r²SCAN gives Ag6Mg5Ca (space group Immm) an unscreened plasma frequency of 6.14 eV, a root-mean-square Fermi velocity of 9.56 ×10⁵ m/s, a ρλ of 13.2 ×10⁻¹⁶ Ω m², a lowest Drude plasma frequency of 5.63 eV, a maximum plasma frequency of 6.39 eV and a ρ0λ along the best axis of 12.2 ×10⁻¹⁶ Ω m².